formula & system & theory & remark & net growth per cycle (GPC) of Rh at 100 °C [atoms/nm²] \\
\hline
thermal ALD recipe for Rh on Rh(111) that doses dicarbonyl(cyclopentadienyl)rhodium(I), O$_{2}$ and CH$_{3}$OH in that order & doses: 10 Pa for 2 s then 100 Pa for 10 s then 100 Pa for 10 s, with 5 s purges & a mean-field microkinetic model on optB88-vdW//rev-vdW-DF2 (worse than guessing on published processes) & this model missed its lab check; depends on steps whose barriers are unknown; the model has no sink for the precursor's carbon, so any that stays limits growth; self-limited growth, with solid C favoured & 1.2 \\